Computed values

At the r²SCAN level, YMgRh2 (Fm-3m) shows an Im ε$_{inter}$ at ħω = 0.5 eV of 6.2, an Im ε$_{inter}$ at ħω = 0.75 eV of 48, an Im ε$_{inter}$ at ħω = 1 eV of 46, an Im ε$_{inter}$ at ħω = 1.25 eV of 35, an Im ε$_{inter}$ at ħω = 1.5 eV of 19 and an Im ε$_{inter}$ at ħω = 2 eV of 17.
According to r²SCAN, Sc$_4$SnCSb (No. 63) has a perceptual lightness L* of 72, a CIELAB a* of 2, a color parameter b* of 3 and a chroma (C*$_{ab}$) of 3.
At the r²SCAN level, TaMn$_2$Al$_5$ (No. 139) shows a tantalum 5d occupation number per atom of 4.5, a mean energy of the filled tantalum 5d states measured from the Fermi level of -2.75 eV, a manganese 3d occupation number per atom of 5.9, a mean energy of the filled manganese 3d states measured from the Fermi level of -2.39 eV, an aluminum 3p occupation number per atom of 2.2 and a mean energy of the filled aluminum 3p states measured from the Fermi level of -4.24 eV.
At the r²SCAN level, W$_3$Si$_4$ (No. 139) shows an unscreened plasma energy of the conduction electrons of 2.75 eV, a lowest principal unscreened plasma frequency of 2.67 eV, a lowest volume plasmon energy E$_p$ of 23.28 eV, a fraction of incident sunlight absorbed by an opaque specimen of 50 %, a visible light transmittance of a 10 nm film of 21 % and a hyperbolic bandwidth of 0.00 eV.